Simulation summary

Q: What does r2SCAN on r2SCAN+rVV10 geometries give for 2H-MoTe2 (space group P63/mmc) with N replacing 1.56% of the Te atoms (4.1×10²⁰ cm⁻³) (layered bulk, neutral dopants in a periodic supercell, undoped r2SCAN+rVV10 lattice parameters, without SOC) (remark: not checked against measurements; its carriers are neither clearly free nor bound)?
A: The doping-induced conduction band edge shift (aligned at the host cores) is 0.052 eV, the conduction-band-edge spectral weight after doping is 88 %, the atom-projected weight of N at the conduction band edge EC is 0.2 % and the Ec(minority spin) − Ec(majority spin) is 0.017 eV.